DFT results

According to LAK on r2SCAN geometries, an O atom (bonded to 1 In and 2 Ga at 1.83 to 2.08 Å) in low-density a-InGaZnO4 (ρ = 5.53 g/cm³) (defect-free quenched configuration #4) (remark: such values missed their lab check; a learned potential made the glass) has a NQCC C_Q for ¹⁷O of 5.10 MHz.